Computed values

Compound & Space group & System & Method & Remark & Result \\
\hline
Ta$_{2}$La$_{3}$N$_{3}$O$_{4}$ & #119 & ε = -2.25% along [110], all other strain components zero & DFT (PBEsol) & - & density of states within about 0.4 eV of the Fermi level 0.251 states/eV per atom; energy relative to the unstrained cell 7.007 meV/atom; uniaxial stress, positive in tension -7.285 GPa \\
BiLiSeTe & #31 & +2% uniaxial strain parallel to [001] & GLLB-SC & - & computed band gap 1.79 eV \\
Sc3AlN4 & P-43m & +0.75% uniaxial strain along [110] & DFT (PBEsol) & - & lowest optical phonon at the zone centre (negative if imaginary) 219.5 cm⁻¹ \\
CoCu2 & Fm-3m & - & DFT (PBE) & - & magnetic moment 0.58 μB/atom \\
SnGeSi$_{4}$N$_{8}$ & #6 & - & DFT (PBE) & - & computed band gap 2.59 eV \\
Mo$_{2}$WS$_{4}$TeSe & - & free-standing 2D crystal, biaxially strained in plane by +3% & PBE0@PBE & - & computed band gap 2.36 eV \\
InScSiGeO$_{7}$ & #1 & ε$_{biax}$ = +1.2% in the (001) plane & DFT (PBE) & doubtful & hole mass (harmonic mean over directions) 2.222 m_e \\
Cd2HfZrO6 & P4/mmm & - & DFT (PBEsol) & - & volume 13.5 Å³/atom \\
Al$_{2}$Sc$_{3}$N$_{5}$ & #12 & - & DFT (PBE) & - & volume 10.4 Å³/atom \\
VMoS$_{4}$ & #187 & - & DFT (r2SCAN) & - & magnetic moment 0.16 μB/atom \\
AuAgHg2 & Pmm2 & -2.25% biaxial strain in the (001) plane & DFT (PBEsol) & - & density of states at the Fermi level 0.321 states/eV per atom; mean in-plane stress, positive in tension -2.064 GPa \\
WRe2S3Se3 & - & sheet, +1% biaxial strain in its plane & DFT (PBE) & doubtful & ionization potential 4.52 eV \\